- ZrAu4 [I4/m], +2% biaxial strain parallel to (001), zero out-of-plane strain: optB86b-vdW DOS within ~0.2 eV of E_F 0.390 states/eV per atom